Crystal  System  Method  Quadrupole coupling eQVzz/h of ¹¹B [MHz]  Net spin on the atom (in its Voronoi cell) [electrons]
zinc-blende BN  O$_\text{N}$–C$_\text{B}$, charge +1, spin 1/2, about C3v symmetry, nucleus: B with 4 N at 1.54 to 1.58 Å, 2.33 Å from the atom with the most spin, mean of 3 alike  r2SCAN on HSE06 geometries  0.54  0.025